Simulation summary

* FePtPdNi in R3m, -2% biaxial strain in the (10-10) plane: PET-OMat-S (machine-learned potential) strain energy E_s 10.49 meV per atom, half-trace of the in-plane stress tensor (compression negative) -6.306 GPa
* IrTiSr₂O₆ in I4/m: DFT-PBE a 5.582 angstrom, c 7.926 angstrom, density 6.876 g/cc, mean nearest-neighbour distance 2.106 angstrom